formula, symmetry, functional, mean atomic volume [Å^3/atom]
LiMg2NTe, P4/mmm, revTPSS, 16.0
BaSrHf3Se8, Cm, r2SCAN, 30.0